Calculated properties

Formula & Symmetry & System & Theory & Calculated width of the largest electronic gap close to EF [eV] & Calculated highest occupied to lowest unoccupied eigenvalue gap [eV] \\
\hline
delafossite copper indium oxide & R-3m & Br atom occupying an O lattice site (BrO), substitution level 1/14 & HSE06 & 1.213 & 0.000 \\